* UMo4C4 (I4/m): optB88-vdW density of states within about 0.2 eV of the Fermi energy 0.809 states/eV per atom
* In3AlP3As (Pmm2): r2SCAN meta-GGA enthalpy of formation -0.44 eV per atom
* Na3Cl2Br (P-3m1): PBEsol+D3 electron band mass 0.36 m₀
* ZrTaN2 (Pmma): HSEsol+SOC average volume per atom 10.9 Å³/atom
* Sr3RuFe2O9 (P-3m1), +1% biaxial strain in the (11-20) plane, other dimensions held: r2SCAN meta-GGA calculated VBM–CBM gap 0.00 eV
* Cu6Fe2ZrS8 (P-4m2): r2SCAN meta-GGA (remark: not the ground state) enthalpy of formation -0.61 eV per atom
* MgZn3S4 (P-43m): r2SCAN+SOC electron band mass 0.21 m₀
* PbO2 (Pnma), +3% uniaxial strain along [010]: r2SCAN meta-GGA cell length a 7.932 Å, unit-cell edge length b 3.627 Å, c-axis length 5.646 Å, mass per unit volume 9.780 g/cm³, average nearest-neighbor distance ⟨dNN⟩ 2.200 Å, shortest Pb nearest-neighbour distance 2.200 Å [measured: unstrained PbO2 (P42/mnm): density 9.3 g/cm³]
* CoAl2Ga2 (C2/m): DFT (PBEsol) density of states within about 0.2 eV of the Fermi energy 0.343 states/eV per atom
* CrGa2 (P6/mmm): PBEsol+DMFT largest lasting magnetic moment of any d shell in the paramagnetic regime 3.107 μB, maximum instantaneous local moment of a d shell 3.474 μB
* La2FeO4 (Fmmm): r2SCAN meta-GGA enthalpy of formation -3.01 eV per atom
* Cr3Fe (Pm-3n): r2SCAN meta-GGA (remark: doubtful) density of states within about 0.2 eV of the Fermi energy 1.504 states/eV per atom, G_VRH 135.6 GPa, modulus of elasticity (Hill average) 351.4 GPa, elastic constant C11 520.6 GPa, elastic constant C12 169.3 GPa, elastic constant C44 114.0 GPa
* InGaNSb (P3m1): SevenNet-l3i5 (machine-learned potential) elastic constant C44 13.42 GPa, ν_VRH 0.379, longitudinal sound velocity vl (polycrystalline) 3.579 km/s, vt (polycrystal) 1.583 km/s, Debye temperature ΘD from the average sound velocity 187.8 K
* Ga2AlPSe3 (Cm), at the lattice parameters of Ga2AlAsSe3: HSE06 hybrid DFT average nearest-neighbor distance ⟨dNN⟩ 2.382 Å, mean distance between the phosphorus site and the 4 closest atoms 2.407 Å
* Pt6FeCo5 (Immm): DFT (PBEsol) enthalpy of formation 0.05 eV per atom
* NaInHfF6 (P312), +3% biaxial strain in the (10-10) plane, other dimensions held: GLLB-SC (remark: doubtful) electron band mass 1.32 m₀
* Cs2AgCl (Cmcm): GAM enthalpy of formation -0.94 eV per atom
* Be2Zn3SSe4 (I-4m2): evGW@r2SCAN calculated direct band gap 3.643 eV
* Mg2YAsO6 (R3), ordering with R3 symmetry, 23% of pairs unlike: HSE06 hybrid DFT calculated VBM–CBM gap 5.70 eV
* AgSbSe (Pnma), uniaxially strained by +1.6% along [001]: HSE06 hybrid DFT maximum distance from Sb to its first-shell neighbors 2.887 Å
* Mo3ReS6Te2 (Imm2), biaxial ε∥ = -0.75%, (010) plane: r2SCAN+D3(BJ) cell length a 3.203 Å, unit-cell edge length b 26.02 Å, c-axis length 5.577 Å, mass per unit volume 6.586 g/cm³, average nearest-neighbor distance ⟨dNN⟩ 2.449 Å, shortest Re nearest-neighbour distance 2.405 Å
* Tl2SCl4Br2 (I4/mmm), on the lattice of Cs2SCl4Br2: r2SCAN meta-GGA calculated VBM–CBM gap 2.05 eV
* C2N2O3 (Pnma): rVV10 hole conductivity effective mass (directional harmonic mean) 3.284 m₀
* Sc2RuIr (Fm-3m): HSE06 hybrid DFT elastic constant C44 75.99 GPa, ν_VRH 0.283, longitudinal sound velocity vl (polycrystalline) 5.406 km/s, vt (polycrystal) 2.973 km/s, Debye temperature ΘD from the average sound velocity 389.1 K